Computed values

* bond-switching model of amorphous SiO2 at normal density, one Kr atom, most stable site in a single supercell, center 3.25 Å from the nearest unperturbed host atom, shortest guest–host distance d(Kr–O) = 3.27 Å: r²SCAN on r²SCAN+rVV10 geometries (remark: not checked against measurements; the glass is a bond-switching model) solution energy (from the free gas, negative if bound) -0.08 eV
* TiAlN2 [No. 141], Ni in an interstitial position (Ni_i), ordered phase of the alloy: RPBE on r²SCAN geometries (remark: not checked against measurements) solution energy (against bulk Ni) 5.79 eV
* MoC [P-6m2], Al on C's site, rich limits set by the pure elements or spontaneous vacancies, ignoring other compounds: r2SCAN (remark: not checked against measurements) solution energy (Mo-rich, Al from bulk Al) 5.08 eV, solution energy (C-rich, Al from bulk Al) 5.50 eV
* NiAl [No. 221], O bound to the Al vacancy, O coordination: 4 Al + 1 Ni, one Ni shifted from Ni site to Al site, includes vacancy creation, O source: H2O (H2 evolved), reference for removed Al: pure element: r²SCAN+rVV10 on rescaled r²SCAN geometries (remark: not checked against measurements) solution energy (without zero-point energy) 2.62 eV, solution energy (with zero-point energy from r2SCAN) 2.38 eV
* RuSi [Pm-3m], O trapped at a vacancy of Ru, O next to 2 Si and 1 Ru, including the vacancy's formation, O taken from O2 gas, removed Ru referred to the pure element: r2SCAN (remark: not checked against measurements) solution energy (without zero-point energy) 1.18 eV, solution energy (with zero-point energy) 1.22 eV
* HfN [No. 225], H bound to the N vacancy, H coordinated by 6 Hf, vacancy formation energy included, H referenced to H2 gas and removed N to elemental N: r²SCAN+rVV10 on rescaled r²SCAN geometries (remark: not checked against measurements) solution energy (without zero-point energy) 3.20 eV, solution energy (with zero-point energy from r2SCAN) 3.20 eV
* IrAl [Pm-3m], S trapped at a vacancy of Ir, S next to 8 Al and 1 Ir, including the vacancy's formation, S taken from S2 gas, removed Ir referred to the pure element: r2SCAN (remark: not checked against measurements; the real crystal is probably full of vacancies, unlike this ideal one) solution energy (without zero-point energy) 3.27 eV, solution energy (with zero-point energy) 3.29 eV
* H-free amorphous silicon oxycarbide with 9 at.% C (Si42C10O64 model), one Kr atom, most stable site in a single supercell, center 3.57 Å from the nearest unperturbed host atom, shortest guest–host distance d(Kr–O) = 3.57 Å: r²SCAN on r²SCAN+rVV10 geometries (remark: not checked against measurements; the glass is a bond-switching model) solution energy (from the free gas, negative if bound) -0.09 eV
* Al atom dissolved interstitially in amorphous Nb2O5, charge +3, Fermi level at the gap centre, ⟨lowest-energy site⟩ averaged over the simulation cells: HSE06 on r²SCAN geometries (remark: not checked against measurements; a learned potential made the glass) solution energy (against a free Al atom) -10.68 eV
* glassy TiSi2O6, one H2 molecule, most stable site in a single supercell, center 3.09 Å from the nearest unperturbed host atom, shortest guest–host distance d(H–O) = 2.90 Å: r²SCAN+rVV10 (remark: not checked against measurements; a learned potential made the glass) solution energy (from the free gas, negative if bound) -0.14 eV, zero-point correction to the solution energy 0.05 eV
* a-C:H with 36 at.% H (modeled as C96H54), one H2 molecule, at the minimum-energy site of one simulation cell, centre 2.67 Å from the closest atom of the guest-free glass, closest contact H···H = 2.69 Å: r²SCAN on r²SCAN+rVV10 geometries (remark: not checked against measurements; the glass is a bond-switching model) solution energy (from the free gas, negative if bound) -0.06 eV
* an extra Bi atom in hydrogenated amorphous silicon carbonitride (SiCN:H) with 39% H, charge +3, Fermi level at mid-gap, mean over cells' lowest sites: HSE06 on r²SCAN geometries (remark: not checked against measurements; the glass is a bond-switching model; the glass settled further in some cells) solution energy (against a free Bi atom) 4.33 eV
* an extra Zn atom in silicon-rich hydrogenated amorphous silicon nitride (SiN:H) with 13% H, charge +1, Fermi level at mid-gap, mean over cells' lowest sites: PBEsol on r²SCAN geometries (remark: not checked against measurements; the glass is a bond-switching model) solution energy (against bulk Zn) 2.11 eV, solution energy (against a free Zn atom) 0.53 eV
* HfB2 [P6/mmm], Cu on B's site: optB86b-vdW on r²SCAN geometries (remark: not checked against measurements; may not be converged with the cell's size) solution energy (against bulk Cu and bulk B) 2.51 eV
* In atom dissolved interstitially in amorphous Si4O5N2, charge +3, Fermi level at the gap centre, ⟨lowest-energy site⟩ averaged over the simulation cells: r²SCAN+rVV10 on r²SCAN geometries (remark: not checked against measurements; a learned potential made the glass) solution energy (against bulk In) 5.62 eV, solution energy (against a free In atom) 2.97 eV
* Ni3Si [No. 221], F bound to the Si vacancy, F coordinated by 12 Ni, vacancy formation energy included, F from HF releasing H2, removed Si referenced to elemental Si: r2SCAN (remark: not checked against measurements; it has a very soft mode at the vacancy, so its vibrations are rough) solution energy (with zero-point energy) 5.22 eV